First-principles data

Q: What does HISS give for a Si dangling bond (backed by two O and one Si) near the interface of SiO2 on Si0.75Ge0.25(110) strained to Si (1.4 Å into the amorphous SiO2 from interface 1, total charge 0, reaction: Si• + H2S → Si-SH + H) (remark: one path at one site in one model; the bonds that change differ from those named; the released atom ends up bonded, not free; an end point may not be fully relaxed; the path dips below its start; not checked against measurements)?
A: The formation energy of the initial state from the neutral dangling bond and gas-phase H₂S is 0.71 eV.